## Ba3Bi2O6 (barium bismuth oxide) in I4/mmm
r2SCAN results
formation energy: -2.18 eV atom⁻¹

## delafossite CuFeO2 in R-3m
r2SCAN+U+rVV10 results
formation energy: -1.27 eV atom⁻¹
lab value: formation enthalpy = -127.3 kcal/mol (single crystal, 298 K)

## Ca-La compound Ca5La in P-6m2
derived from the RPA on formation and cohesion (on r2SCAN's orbitals) results
RPA-calculated compound formation energy ΔEf per Ca: 0.04 eV

## ZnIn2SnP4 (zinc indium tin phosphide) in I-42m
r2SCAN results
formation energy: -0.32 eV atom⁻¹

## MgZn3S4 (magnesium zinc sulfide) in P-43m
r2SCAN results
formation energy: -1.14 eV atom⁻¹

## NiAlW2O8 (nickel aluminum tungsten oxide) in P1
r2SCAN+U results
maximum atomic magnetic moment μ_max: 1.66 μ_B
saturation magnetisation μ_0M_s: 0.00 T
FM stabilisation energy against the most favourable competing order: -38 meV per magnetic atom

## SnVO4 (tin vanadium oxide) in Cmmm
r2SCAN+U results
bulk elastic modulus: 234 GPa

## NaSr3SbO6 in R-3c, (11-20) face
r2SCAN results
valence band maximum below the vacuum level: 3.93 eV

## Pb5ZrTi4O15 (lead zirconium titanium oxide) in Cmm2
r2SCAN+rVV10 results
cell volume per atom: 13.1 Å³ per atom

## Sr2NbO4 (strontium niobium oxide) in I4/mmm
r2SCAN+DMFT at 600 K results
smaller of the magnetic-ion shares of the valence and conduction band edge states in DMFT, taken as 0 when no gap exists or a wide band sets it: 0.00 %

## Sr-Mg-Pd compound SrMg2Pd in Cmcm
r2SCAN results
cell volume per atom: 25.4 Å³ per atom

## Ni2GeO4 in Fd-3m, (111) face
r2SCAN results
surface formation energy: 1.92 J/m²